DFT results

formula  space group  system  lab value  theory  result
NiMgN  No. 123  -  -  vdW-DF2  single-crystal elastic constant C33 441.7 GPa; single-crystal elastic constant C44 39.09 GPa; isotropic Poisson ratio (VRH) 0.287; polycrystalline longitudinal sound velocity 6.787 km/s; transverse sound velocity v_t of the polycrystalline aggregate 3.708 km/s; Debye temperature from elastic constants 531.9 K
Li₂MgSiTe₄  No. 121  -  -  vdW-DF-cx  single-crystal elastic constant C33 39.03 GPa; single-crystal elastic constant C44 14.54 GPa; isotropic Poisson ratio (VRH) 0.332; polycrystalline longitudinal sound velocity 3.392 km/s; transverse sound velocity v_t of the polycrystalline aggregate 1.700 km/s; Debye temperature from elastic constants 181.2 K
InTiBr₆  No. 148  -  -  PBEsol  single-crystal elastic constant C33 51.18 GPa; single-crystal elastic constant C44 20.87 GPa; isotropic Poisson ratio (VRH) 0.220; polycrystalline longitudinal sound velocity 3.063 km/s; transverse sound velocity v_t of the polycrystalline aggregate 1.836 km/s; Debye temperature from elastic constants 200.0 K
NaKFrSb  No. 164  cell parameters taken from FrRbNaSb  -  HSE06  single-crystal elastic constant C33 2.93 GPa; single-crystal elastic constant C44 5.82 GPa; isotropic Poisson ratio (VRH) 0.176; polycrystalline longitudinal sound velocity 1.828 km/s; transverse sound velocity v_t of the polycrystalline aggregate 1.146 km/s; Debye temperature from elastic constants 104.9 K
Ga₃Zn₄AgY₂  No. 115  -  -  HSE06  single-crystal elastic constant C33 133.6 GPa; single-crystal elastic constant C44 44.25 GPa; isotropic Poisson ratio (VRH) 0.273; polycrystalline longitudinal sound velocity 4.529 km/s; transverse sound velocity v_t of the polycrystalline aggregate 2.529 km/s; Debye temperature from elastic constants 315.9 K
Ga₄NiCo₂Y  No. 166  -  -  PBEsol  single-crystal elastic constant C33 167.5 GPa; single-crystal elastic constant C44 59.77 GPa; isotropic Poisson ratio (VRH) 0.308; polycrystalline longitudinal sound velocity 5.036 km/s; transverse sound velocity v_t of the polycrystalline aggregate 2.652 km/s; Debye temperature from elastic constants 361.1 K
Al₄FeSc₂Ge₂  No. 139  -  -  PBEsol  single-crystal elastic constant C33 200.5 GPa; single-crystal elastic constant C44 49.61 GPa; isotropic Poisson ratio (VRH) 0.260; polycrystalline longitudinal sound velocity 6.372 km/s; transverse sound velocity v_t of the polycrystalline aggregate 3.631 km/s; Debye temperature from elastic constants 470.2 K
WTaS₃Se  No. 156  -  -  r2SCAN+D3(BJ)  single-crystal elastic constant C33 57.04 GPa; single-crystal elastic constant C44 12.08 GPa; isotropic Poisson ratio (VRH) 0.245
TiMoP2  P63/mmc  -  -  PBEsol  single-crystal elastic constant C33 384.5 GPa; single-crystal elastic constant C44 194.8 GPa; isotropic Poisson ratio (VRH) 0.242; polycrystalline longitudinal sound velocity 7.615 km/s; transverse sound velocity v_t of the polycrystalline aggregate 4.445 km/s; Debye temperature from elastic constants 603.8 K
NiO₂  No. 186  -  -  LDA  single-crystal elastic constant C33 62.23 GPa; single-crystal elastic constant C44 16.83 GPa; isotropic Poisson ratio (VRH) 0.261
W₄Ti  No. 87  -  -  r²SCAN  single-crystal elastic constant C33 464.8 GPa; single-crystal elastic constant C44 100.2 GPa; isotropic Poisson ratio (VRH) 0.316; polycrystalline longitudinal sound velocity 5.036 km/s; transverse sound velocity v_t of the polycrystalline aggregate 2.612 km/s; Debye temperature from elastic constants 346.6 K
TiNb₂GeC₄  No. 156  cell parameters taken from Nb₂TiSiC₄  -  r²SCAN  single-crystal elastic constant C33 242.3 GPa; single-crystal elastic constant C44 56.84 GPa; isotropic Poisson ratio (VRH) 0.375; polycrystalline longitudinal sound velocity 7.124 km/s; transverse sound velocity v_t of the polycrystalline aggregate 3.188 km/s; Debye temperature from elastic constants 456.2 K
GaInSe₂  No. 156  -  -  rev-vdW-DF2  single-crystal elastic constant C33 32.48 GPa; single-crystal elastic constant C44 9.17 GPa; isotropic Poisson ratio (VRH) 0.258
NiAs-type CrS  -  cell parameters taken from TiS  unstrained CrS (C2/c): ordered moment 3.4 μB (for Cr, 77 K)  PBEsol  single-crystal elastic constant C33 184.6 GPa; single-crystal elastic constant C44 72.11 GPa; maximum local spin moment 2.514 μB
TaNbCo4  P-3m1  -  -  PBEsol  single-crystal elastic constant C33 454.7 GPa; single-crystal elastic constant C44 75.92 GPa; isotropic Poisson ratio (VRH) 0.318; polycrystalline longitudinal sound velocity 5.880 km/s; transverse sound velocity v_t of the polycrystalline aggregate 3.036 km/s; Debye temperature from elastic constants 439.1 K
Ga₅InFe₂Lu₈  No. 139  -  -  PBEsol  single-crystal elastic constant C33 109.0 GPa; single-crystal elastic constant C44 59.38 GPa; isotropic Poisson ratio (VRH) 0.265; polycrystalline longitudinal sound velocity 3.746 km/s; transverse sound velocity v_t of the polycrystalline aggregate 2.117 km/s; Debye temperature from elastic constants 259.3 K